ordered MnZr0.5Ti0.5O3 in R3 was studied in PBEsol (remark: not the ground state; doubtful), where its average Mn-site bond length (3 nearest neighbors) equals 2.063 Å.